Simulation summary

At the HSE06 level, a Ge dopant on a B site (Ge_B) in BN in F-43m, No. 216 (in the q = +1 charge state) (remark: from a small supercell, whose images affect the defect strongly) shows a shortest Ge–N distance around Ge (×4) of 1.76 angstrom and a Ge–N stretching force constant for the 4 nearest N neighbors of 28.0 eV/Å².